First-principles data

formula  space group  system  method  remark  highest optical phonon frequency at Γ [cm^-1]
VPd3  Pm-3m, No. 221  +2.4% biaxial strain in the (111) plane, other dimensions held  MEAM (force field)  not the ground state; without LO-TO splitting  234
BaCaZn2In2  P-3m1, No. 164  -  PET-OMat-S (machine-learned potential)  without LO-TO splitting  181
Ti2SiC  P4/mmm, No. 123  -1% uniaxial strain along [100]  PBEsol  without LO-TO splitting  558
ordered Sn0.375Ge0.625  Cm, No. 8  +3% biaxial strain in the (001) plane  MACE-MPA-0 (machine-learned potential)  without LO-TO splitting  213
In2Sb  P63/mmc, No. 194  on the lattice of In2Bi  PBEsol  without LO-TO splitting  105
PbGeP2  I-42d  on the lattice of CdGeP2  rev-vdW-DF2  without LO-TO splitting  407
CdZrSeO6  P312, No. 149  on the lattice of CdTiSeO6  MACE-MPA-0 (machine-learned potential)  without LO-TO splitting  689
LaY2In  P4/mmm  -  MACE-MPA-0 (machine-learned potential)  without LO-TO splitting  137
NiRhF6  R-3, No. 148  -2.4% biaxial strain in the (0001) plane  PBEsol  without LO-TO splitting  563
Nb3Ti2Mo  Amm2, No. 38  -  PBEsol  without LO-TO splitting  224
V2Al  Cmcm, No. 63  -  PBEsol  without LO-TO splitting  390
AuGaSe2  P42/m, No. 84  -  r2SCAN  without LO-TO splitting  284